First-principles data

At the DFT (LDA) level, Sc6Te5BrS6 (Imm2, no. 44) (middle pair) shows an electronic DOS in a window of about ±0.4 eV centered on the Fermi energy of 0.367 states/eV per atom.
According to DFT-PBEsol, Sn at the Ga position (SnGa) in L12 ScGa3 (Pm-3m, no. 221) (1 in 24) (remark: doubtful) has an electronic DOS in a window of about ±0.4 eV centered on the Fermi energy of 0.349 states/eV per atom.
At the DFT-PBEsol level, Au substituting for Fe (next to 8 Al and 4 Fe) in Fe3Al4 (C2/m) (11.1% Au) shows an electronic DOS in a window of about ±0.4 eV centered on the Fermi energy of 0.593 states/eV per atom, an electron spin polarization in an energy window around EF of -35.58 %, a cell spin magnetic moment of 12.81 μB and a largest single-site spin moment (m_max) of 1.779 μB.
At the DFT-HSE06 level, Fe substituting for Co (site 1 of 3) in TiRu2IrCo4 (C2/m) (1 in 16) (remark: doubtful: the cells may be in different spin or electronic states, so their differences needn't come from the stated change) shows an electronic DOS in a window of about ±0.4 eV centered on the Fermi energy of 0.413 states/eV per atom and a cell spin magnetic moment of 35.07 μB.
At the optB88-vdW level, Mo at the Ta position (MoTa) in HfTaAg (P4/nmm, no. 129) (1 in 8) shows an electronic DOS in a window of about ±0.4 eV centered on the Fermi energy of 0.786 states/eV per atom.
According to DFT (LDA), AuSnSb2 (I-42d, no. 122) has an electronic DOS in a window of about ±0.4 eV centered on the Fermi energy of 0.443 states/eV per atom.
According to HSE06+D3(BJ), I at the Br position (IBr) in ThBrCl (P2_1/m, no. 11) (1 in 8) has an electronic DOS in a window of about ±0.4 eV centered on the Fermi energy of 0.319 states/eV per atom.
At the r²SCAN+SOC level, neutral Rh on the Ga site (RhGa) in YRh4Ga2Al (R-3m, no. 166) (32-atom cell) shows an electronic DOS in a window of about ±0.4 eV centered on the Fermi energy of 0.354 states/eV per atom.